First-principles data

PBE0 predicts that barium magnesium fluoride [No. 36] has an ion-clamped dielectric constant of 2.15.

DFT-r2SCAN gives 3C-SiC [F-43m] an ion-clamped dielectric constant of 6.52. In the lab, it shows an electronic permittivity of 6.52 (3C, index squared extrapolated to zero photon energy, refractive index extrapolation).

DFT-HSE06 gives orthorhombic yttrium orthoferrite (r²SCAN-relaxed geometry) (remark: on the structure from r²SCAN) an ion-clamped dielectric constant of 4.96.

DFT-r2SCAN predicts that barite (barium sulfate) (cell and ions relaxed in r2SCAN+rVV10) has an ion-clamped dielectric constant of 2.76.